Computed values

Formula	System	Functional	Nearest-neighbour Au–S distance, charge state +1 [Å]
zinc blende CdS	gold interstitial	DD-RSH-CAM	2.29